| Formula | Symmetry | Theory | 5p-projected electron count per Ba site in the occupied bands | Barium 5p band centre (filled states only, Fermi level at zero) [eV] | 3d-projected electron count per Ni site in the occupied bands | Nickel 3d band centre (filled states only, Fermi level at zero) [eV] | 5d-projected electron count per Pt site in the occupied bands | Platinum 5d band centre (filled states only, Fermi level at zero) [eV] |
|---|---|---|---|---|---|---|---|---|
| Ba2 Ni1 Pt3 Sn4 | P4̄m2 | r2SCAN meta-GGA | 6.0 | -13.37 | 9.0 | -1.42 | 9.1 | -3.32 |